Computed values

crystal & symmetry & theory & remark & net magnetic moment μ [μB per atom] \\
\hline
PrNaSe$_{2}$ & R$\bar{3}$m, #166 & r²SCAN & 4f moments left out & 0.0 \\
Mo$_{2}$NbB$_{4}$ & Immm, #71 & r²SCAN & - & 0.0 \\
MgKCl$_{3}$ & Pnma, #62 & r²SCAN & - & 0.0 \\
AlCo$_{2}$Fe$_{2}$ & I4/mmm, #139 & r²SCAN & the magnetic order is undecided & 1.5 \\
3R-Nb$_{2}$CS$_{2}$ & - & r2SCAN+D4 & - & 0.0 \\
SnCu$_{8}$Ba$_{15}$O$_{24}$ & C2, #5 & r2SCAN+U & - & 0.0 \\
BaAg4Te3 & P4/mmm & r2SCAN+rVV10 & - & 0.0 \\
BiInO4 & Cmmm & r2SCAN+rVV10 & - & 0.0 \\